Computed values

hybrid DFT (HSE06) run on B8 MnO finished: calculated smallest direct band-gap energy E_g,dir = 3.76 eV
DFT (r2SCAN) run on InGa₂AlO₆ [P2/m] finished: cell volume per atom = 11.1 Å³/atom